DFT results

compound; space group; method; result
Sc6Ir5Al; Immm, No. 71; DFT-r2SCAN; "N(EF) including spin-orbit coupling 0.12 per eV per atom; atomization energy per atom with SOC 5.97 eV/atom"
Rb3Ce2PaSe6; C2/m, No. 12; r²SCAN+rVV10; N(EF) including spin-orbit coupling 0.65 per eV per atom